Compound  System  Functional  Remark  Result
abstraction Si(CH3)4(g) + F(g) → Si(CH2)(CH3)3(g) + HF(g)  -  ωB97X-D3(BJ)  -  change in entropy from reactants to products at 298 K and 1 bar 47.9 J/(mol K); zero-point energy correction to the reaction enthalpy -11.9 kJ mol⁻¹
gas-phase proton-transfer reaction ReF6 + CH3OH → Re(CH3O)F5 + HF  -  ωB97X-D3(BJ)  -  change in entropy from reactants to products at 298 K and 1 bar -10.0 J/(mol K); zero-point energy correction to the reaction enthalpy -2.1 kJ mol⁻¹
bimolecular gas-phase exchange MoO2I2 + BCl3 → MoO2ClI + BCl2I  -  ωB97X-D3(BJ)  -  change in entropy from reactants to products at 298 K and 1 bar 17.9 J/(mol K); zero-point energy correction to the reaction enthalpy -0.7 kJ mol⁻¹
gas-phase proton-transfer reaction ZrCl2I2 + HI → ZrClI3 + HCl  -  ωB97X-D3(BJ)  -  change in entropy from reactants to products at 298 K and 1 bar -9.6 J/(mol K); zero-point energy correction to the reaction enthalpy 2.2 kJ mol⁻¹
gas-phase reaction Cu(acac)2 + H → Cu(CH3C(O)CHC(CH2)O)(acac) + H2  acac: acetylacetonate  ωB97X-D3(BJ)  -  change in entropy from reactants to products at 298 K and 1 bar 21.9 J/(mol K)
the gas-phase oxidative addition MoHCp(CO)2 + SiH2Cl2 → MoH(SiH2Cl)CpCl(CO)2  -  ωB97X-D3(BJ)  -  change in entropy from reactants to products at 298 K and 1 bar -180.7 J/(mol K); zero-point energy correction to the reaction enthalpy 6.5 kJ mol⁻¹
Ru(CH2CHCHCH2)(CO)2 + CH3CH2I → Ru(CH2CHCHCH2)(C2H5)I(CO)2 (gas phase, oxidative addition)  -  ωB97X-D3(BJ)  the path may end in a higher isomer of the product  change in entropy from reactants to products at 298 K and 1 bar -183.5 J/(mol K); zero-point energy correction to the reaction enthalpy 5.8 kJ mol⁻¹
the gas-phase abstraction ZrF4 + SiCl3 → ZrF3 + SiCl3F  -  ωB97X-D3(BJ)  -  change in entropy from reactants to products at 298 K and 1 bar 2.8 J/(mol K); zero-point energy correction to the reaction enthalpy 2.0 kJ mol⁻¹
the gas-phase silylation MgCp2 + SiH4 → Mg(SiH3)Cp + CpH  -  ωB97X-D3(BJ)  -  change in entropy from reactants to products at 298 K and 1 bar 51.7 J/(mol K); zero-point energy correction to the reaction enthalpy 4.9 kJ mol⁻¹
gas-phase ligand exchange Ni(dmap)2 + AlH3 → NiH(dmap) + AlH2(dmap)  dmap: 1-dimethylamino-2-propoxide  ωB97X-D3(BJ)  -  change in entropy from reactants to products at 298 K and 1 bar 67.9 J/(mol K); zero-point energy correction to the reaction enthalpy 2.6 kJ mol⁻¹
the gas-phase ligand exchange TiHI3 + BH3 → TiH2I2 + BH2I  -  ωB97X-D3(BJ)  -  change in entropy from reactants to products at 298 K and 1 bar 26.6 J/(mol K); zero-point energy correction to the reaction enthalpy -3.3 kJ mol⁻¹
gas-phase addition MoO2Cl2 + SiCl(CH3)3 → MoO(Si(CH3)3(O))Cl3  -  ωB97X-D3(BJ)  -  change in entropy from reactants to products at 298 K and 1 bar -173.1 J/(mol K); zero-point energy correction to the reaction enthalpy 4.2 kJ mol⁻¹